Crystal; Case; Theory; Remark; IR intensity per cell with the field normal to the surface [km/mol]
hydroxylated (101) face of α-cristobalite SiO2 with 4.9 OH nm⁻² present as single silanols; band of the Si-O stretch of OH bonded to Hf and Si (one mode per cell) at the reacting site before the step O-HfCl3* + N2H4 → O-HfCl2(NHNH2)* + HCl (earlier: HfCl4 binds at O-H and loses Cl as HCl), 1.6 nm² cell; rev-vdW-DF2; "not checked against measurements; less sure, as it couples to atoms that were held"; 31